Computed values

| crystal | symmetry | system | theory | remark | electron work function [eV] | expt. |
|---|---|---|---|---|---|---|
| SrLa₄Ag₅ | - | (110)-oriented slab, thickness: approx. 8 Å | optB88-vdW | - | 2.40 | - |
| La2Fe3 | P-3m1 | (10-10) surface, 3.5 Å film | PBEsol+SOC | - | 3.49 | - |
| ScNiAl₂ | - | (001)-oriented slab, thickness: approx. 13 Å | r2SCAN | - | 4.04 | - |
| trigonal Ta₁₀Ge₇(112̄0) | P3̄1m | 7.7 Å slab | optB88-vdW | - | 4.27 | - |
| orthorhombic ZrTiN(0 1 0) | Pmmn | 10.3 Å slab | LDA | - | 3.44 | - |
| ScHfIr2 | P4/mmm | (110) surface, 4.4 Å film | PBEsol | - | 4.04 | - |
| cubic VMnAl₂(1 1 0) | F4̄3m | 16.6 Å slab | PBEsol | doubtful | 4.64 | - |
| cubic MgTiIrGa(1 1 0) | F4̄3m | 15.3 Å slab | HSEsol+SOC | - | 4.01 | - |
| Ni4Cu | I4/m | (110) surface, 3.9 Å film | vdW-DF-cx | - | 4.17 | - |
| Ta₂Nb₂C₃ | - | (112̄0)-oriented slab, thickness t ≈ 8 Å (ordered-cell indices) | HSE06 | - | 3.65 | - |
| ScZn2 | P63/mmc | (10-10) surface, 4.5 Å film | optPBE-vdW | - | 3.69 | - |
| tetragonal Ta₃WRu₂(1 0 1) | P4/mmm | 12.0 Å slab | HSE06 | - | 4.32 | - |
| hexagonal Nb₂BAs(112̄0) | P6₃/mmc | 8.4 Å slab | PBEsol | - | 4.12 | - |
| MoRu2Al | - | (110) film, about 8 Å thick | HSE06 | - | 4.83 | - |
| cubic vanadium (V) | Fd3̄m | (0 0 1) face, 6.3 Å slab | vdW-DF | - | 3.00 | V (Im-3m): work function 4.3 eV (bulk) |
| hexagonal Pd₆Ge₂Sb(101̄0) | P6̄2m | 12.3 Å slab | optB88-vdW | - | 4.55 | - |
| tetragonal Pt₄AuCu(1 1 0) | P4/mmm | 5.9 Å slab | AM05 | - | 5.37 | - |
| orthorhombic TaPd₂(0 1 0) | Immm | 3.8 Å slab | rev-vdW-DF2 | - | 5.18 | - |
| tetragonal Nb₅Cu(1 1 0) | P4/mmm | 7.0 Å slab | r2SCAN+SOC | - | 4.55 | - |
| V2S3 | R-3c | (10-11) surface, 7.0 Å film | PBEsol | doubtful | 5.09 | - |
| YbAu3 | Pmmn | (001) surface, 5.2 Å film | MS-PBEl | doubtful: the cells may differ in a second way, such as a distortion that only some of them made, so their differences needn't come from the stated change | 4.50 | - |
| hexagonal YRh₂Sn(101̄0) | P6₃/mmc | 3.8 Å slab | r2SCAN | - | 3.45 | - |
| hexagonal Ag₃Cu(112̄0) | P6̄m2 | 4.2 Å slab | HSEsol | doubtful | 4.32 | - |
| orthorhombic VCoGe(1 0 0) | Pnma | 8.9 Å slab | BEEF-vdW | - | 4.12 | - |
| orthorhombic Ti₃Ta(1 0 0) | Imm2 | 4.2 Å slab | HSE06 | - | 3.46 | - |
| CaPd4In2 | - | (100) film, about 12 Å thick (on the ordered crystal's own axes), with Mg for the outermost Ca | r2SCAN | - | 4.18 | - |
| tetragonal LaRu₂Ge₂(1 0 0) | I4/mmm | 6.4 Å slab | PBEsol | - | 4.14 | - |
| CrCo | Pmma | (001) surface, 17.2 Å film | PBEsol | - | 4.35 | - |
| orthorhombic BaPd₂Ga(1 0 0) | Pmmn | 8.7 Å slab | r2SCAN | - | 3.04 | - |
| Ag5In4 | P-1 | (001) surface, 8.8 Å film | HSE06 | - | 4.08 | - |
| rhombohedral RhPt₂Sn₄(101̄1) | R3̄m | 3.6 Å slab | r2SCAN | doubtful: the k-mesh, or the interpolation on it, may be too coarse | 4.45 | - |
| tetragonal Sm₂BiO₂(1 0 1) | I4/mmm | 3.8 Å slab | PBEsol | - | 3.66 | - |